When RuO4 adsorbed on a full inhibitor layer of butyltrihydroxysilane (bound by Si(nBu)(OH)3 → SiC4H11O3* + ½ H2; 5.6 per nm²) on bare TiN(100) (1.78 nm² cell, gas at 10 Pa) is calculated with transition-state theory on r2SCAN+rVV10 (remark: not checked against measurements; with estimated vibrations), the log10 of the equilibrium fractional coverage by the intact molecule, ignoring reactions (250 °C) is -6.1.
When HfCl4 adsorbed on a full inhibitor layer of aniline (bound by aniline → C6H6N* + ½ H2; 3.3 per nm²), less one molecule per cell, on clean Ru(10-10) (0.92 nm² cell, gas at 10 Pa) is calculated with transition-state theory on r2SCAN+rVV10 (remark: not checked against measurements; r2SCAN+rVV10's magnetism here may be an artefact; with estimated vibrations), the log10 of the equilibrium fractional coverage by the intact molecule, ignoring reactions (250 °C) is 0.0.
We ran transition-state theory on optB88-vdW//r2SCAN+rVV10 on the reaction [C6H6N]* + Si(NCO)4 → NCO* + [C6H6N]Si(NCO)3 at a full inhibitor layer of aniline (bound by aniline → C6H6N* + ½ H2; 5.4 per nm²), less one molecule per cell, on clean Cu(111) (1.48 nm² cell, gas at 10 Pa) (remark: not checked against measurements; with estimated vibrations) and found that its log10 of the rate constant of desorption of the gaseous product in s⁻¹ (250 °C) is 11.8.
When the reaction Ru(dmbd)(CO)2* + H2 → Ru(dmbd)(CO)(H2)* + CO on a-HfO2 with 6.7 OH groups per nm² after chemisorption of Ru(DMBD)(CO)3 as Ru(DMBD)(CO)2* with loss of CO (1.19 nm² cell) is calculated with ωB97M-V//r2SCAN+rVV10 (remark: not checked against measurements; one patch of a glass that a learned potential made; the precursor's own reaction is doubtful), the reaction energy (from the separated reactants to the adsorbed products) is 0.71 eV and the desorption energy of the gaseous product is 0.27 eV.
When the reaction MoF6 → MoF5* + F* at a full inhibitor layer of ethanol (bound by EtOH + OH* → C2H5O* + H2O; 5.4 per nm²) on amorphous Al2O3 with 7.2 OH per nm² (1.11 nm² cell) is calculated with HSE06-D3(BJ)//r2SCAN+rVV10 (remark: not checked against measurements; one patch of a glass that a learned potential made; the slab has a lower form), the shift of the transition-state energy by the inhibitor (inhibited less uninhibited surface, each at its best site) is 1.64 eV.
We ran HSE06-D3(BJ)//r2SCAN+rVV10 on MoO2Cl2 adsorbed on a full inhibitor layer of phenylphosphonic acid (bound by PhPO3H2 + OH* → PC6H6O3* + H2O; 3.4 per nm²) on amorphous SiO2 with 4.1 OH per nm² (1.45 nm² cell) (remark: not checked against measurements; one patch of a glass that a learned potential made; the slab has a lower form) and found that its molecular adsorption energy (negative if bound) is -1.22 eV.
When the initial uptake of tricarbonyl(trimethylenemethane)ruthenium with no inhibitor on bare Ru(0001) versus α-cristobalite SiO2(101) with 4.9 OCH3 per nm² (precursor at 10 Pa) is calculated with transition-state theory on optB88-vdW//r2SCAN+rVV10 (no better than guessing on published processes) (remark: r2SCAN+rVV10 missed its lab check on sticking probabilities; first steps on ideal surfaces, not a film's selectivity; this approach missed its lab check on selectivity; uptake on Ru(0001) may be too high), the log10 of the uptake rate on Ru(0001) over that on methoxylated cristobalite (150 °C) is 18.1, the log10 of the uptake rate on Ru(0001) over that on methoxylated cristobalite (250 °C) is 15.4 and the log10 of the uptake rate on Ru(0001) over that on methoxylated cristobalite (350 °C) is 13.6.
When the reaction N-H* + RuO4 → N-RuO3(OH)* on β-Si3N4(0001) with 6.0 Cl and 6.0 NH per nm² (1.50 nm² cell, gas at 10 Pa) is calculated with transition-state theory on rev-vdW-DF2//r2SCAN+rVV10 (remark: this method missed its lab check on sticking probabilities; with estimated vibrations), the log10 of the rate constant of the reaction from the adsorbed state in s⁻¹ (250 °C) is -17.3.
We ran r2SCAN+rVV10 on tris(acetylacetonato)ruthenium adsorbed on clean W(110) (1.48 nm² cell) (remark: crowded by its periodic images; the adsorbed molecule has a nearly broken bond) and found that its molecular adsorption energy (negative if bound) is -7.93 eV.
When the reaction MoO2Cl2 → MoO2Cl2* (between the inhibitors) at a full inhibitor layer of hexanethiol (bound by HexSH → C6H13S* + ½ H2; 5.9 per nm²) on bare Mo(110) (1.54 nm² cell, gas at 10 Pa) is calculated with transition-state theory on r2SCAN+rVV10 (remark: not checked against measurements; from a constrained structure, not a true saddle; other bonds change too; the inhibitors move aside, over an unknown barrier; the top may be a constrained point on the way into the layer; with estimated vibrations), the log10 of the reverse rate constant in s⁻¹ (400 °C) is -16.8.
When the reaction O-H* + MoO2Cl2 → O-MoO2Cl* + HCl at a full inhibitor layer of pyridine (bound by pyridine → C5H4N* + H*; 2.0 per nm²) on Mo native oxide, modeled as a-MoO3 with 4.1 OH/nm² (1.46 nm² cell, gas at 10 Pa) is calculated with transition-state theory on HSE06-D3(BJ)//r2SCAN+rVV10 (remark: not checked against measurements; from a constrained structure, not a true saddle; one patch of a glass that a learned potential made; with estimated vibrations), the log10 of the reaction probability per collision (400 °C) is -0.1.
We ran HSE06-D3(BJ)//r2SCAN+rVV10 on the reaction Si-H* + Hf(NEtMe)4 → Si-Hf(NEtMe)3* + HNEtMe (Hf(NEtMe)4 = tetrakis(ethylmethylamido)hafnium) on Si(110), with one H on each top Si atom (1.25 nm² cell) (remark: r2SCAN+rVV10 missed its lab check on barriers; a higher saddle may lie on the way) and found that its transition-state energy (relative to the separated reactants) is -0.19 eV.
We ran transition-state theory on rev-vdW-DF2//r2SCAN+rVV10 on tricarbonyl(trimethylenemethane)ruthenium adsorbed on a full inhibitor layer of 3-hexyne (bound by hexyne → C6H10*; 0.6 per nm²) on model Ru native oxide: disordered RuO2 overlayer on Ru(0001), 3.8 OH per nm² (1.57 nm² cell) (remark: not checked against measurements; its electronic state is in doubt; one patch of a glass that a learned potential made; with estimated vibrations) and found that its Arrhenius activation energy of molecular desorption (250 °C) is 0.67 eV, its log10 of the rate constant of molecular desorption in s⁻¹ (150 °C) is 9.6, its log10 of the rate constant of molecular desorption in s⁻¹ (250 °C) is 11.1 and its log10 of the rate constant of molecular desorption in s⁻¹ (350 °C) is 12.1.
When the reaction Ru(tmm)(CO)3 → Ru(tmm)(CO)2* + CO (Ru(tmm)(CO)3 = tricarbonyl(trimethylenemethane)ruthenium) at a full inhibitor layer of ethanol (bound by EtOH + OH* → C2H5O* + H2O; 5.7 per nm²), less one molecule per cell, on native oxide of Co metal (wurtzite CoO(0001) model, 5.7 bridging OH groups per nm²) (1.40 nm² cell, gas at 10 Pa) is calculated with transition-state theory on rev-vdW-DF2//r2SCAN+rVV10 (remark: not checked against measurements; from a constrained structure, not a true saddle; this method nearly closes the oxide's gap; with estimated vibrations), the log10 of the net rate per site in s⁻¹, ignoring competing reactions (150 °C) is -28.9, the log10 of the net rate per site in s⁻¹, ignoring competing reactions (250 °C) is -23.5 and the log10 of the net rate per site in s⁻¹, ignoring competing reactions (350 °C) is -19.8.
When tetrakis(dimethylamido)hafnium adsorbed on a full inhibitor layer of aniline (bound by aniline → C6H6N* + H*; 2.7 per nm²), less one molecule per cell, on bare NiSi(010) surface, indexed in Pnma with b as the shortest axis (1.13 nm² cell) is calculated with transition-state theory on r2SCAN+rVV10 (remark: not checked against measurements; the slab has a lower form; with estimated vibrations), the Arrhenius activation energy of molecular desorption (250 °C) is 1.04 eV, the log10 of the prefactor of molecular desorption in s⁻¹ (250 °C) is 19.1, the log10 of the rate constant of molecular desorption in s⁻¹ (150 °C) is 6.6, the log10 of the rate constant of molecular desorption in s⁻¹ (250 °C) is 9.0 and the log10 of the rate constant of molecular desorption in s⁻¹ (350 °C) is 10.6.